orthorhombic NaO [Cmce, #64], (110) facet, 6.4 Å slab
functional: hybrid DFT (HSE06)
ionization potential: 4.13 eV

monoclinic Li3HTeO4 [P2_1/m, #11], neutral vacant oxygen site (Vac(O)) (next to 1 H), 36-atom supercell
functional: DD-r2SCANH
calculated widest gap near the Fermi level: 6.351 eV
calculated gap between filled and empty levels: 6.351 eV